crystal	symmetry	system	functional	calculated bandgap [eV]
Ge$_{3}$Si$_{3}$N$_{8}$	R3, No. 146	ε_[0001] = +1.5%, uniaxial	evGW@r2SCAN	5.37